Sc3Au2Ag in P4/mmm, tetragonal was studied in vdW-DF-cx, where its electronic DOS in a window of about ±0.2 eV centered on the Fermi energy equals 0.777 states/eV per atom. W2AlC in P63/mmc, hexagonal was studied in DFT-PBEsol, where its electronic DOS in a window of about ±0.2 eV centered on the Fermi energy equals 0.618 states/eV per atom, its modulus of rigidity (Hill average) equals 107.6 GPa, its Young's modulus (Voigt–Reuss–Hill average) equals 277.7 GPa, its c11 equals 327.2 GPa, its c12 equals 103.2 GPa and its c13 equals 202.7 GPa. Fe6Co in R-3m, rhombohedral (pressurized to 1.5 GPa) was studied in DFT-r2SCAN, where its electronic DOS in a window of about ±0.2 eV centered on the Fermi energy equals 0.514 states/eV per atom, its spin polarization near EF equals -42.27 % and its maximum local spin moment equals 2.783 μ_B. Within DFT-r2SCAN, CoPt7 in I4/mmm (+1.6% biaxial strain in the (001) plane, other dimensions held) is found to have an electronic DOS in a window of about ±0.2 eV centered on the Fermi energy of 1.033 states/eV per atom, a spin polarization near EF of -7.66 % and a maximum local spin moment of 2.284 μ_B. Co5Ga4Al in P4/mmm (-1.5% uniaxial strain along [110]) was studied in DFT-PBEsol (remark: doubtful: the average over energy may be far from the value at the Fermi level itself, and can even change the other way), where its electronic DOS in a window of about ±0.2 eV centered on the Fermi energy equals 0.590 states/eV per atom. Within DFT-r2SCAN, In3Au2P5 in P4/mmm, tetragonal is found to have an electronic DOS in a window of about ±0.2 eV centered on the Fermi energy of 0.431 states/eV per atom. Within DFT-PBEsol, B1-MoN in Fm-3m is found to have an electronic DOS in a window of about ±0.2 eV centered on the Fermi energy of 0.811 states/eV per atom, an average Fermi velocity of 6.269 10⁵ m/s and a structural energy difference relative to the P63/mmc form of 392.5 meV per atom. Within vdW-DF-cx, Ni5GaSe2 in I4/mmm, tetragonal ((001) in-plane biaxial strain of -1%) is found to have an electronic DOS in a window of about ±0.2 eV centered on the Fermi energy of 0.511 states/eV per atom.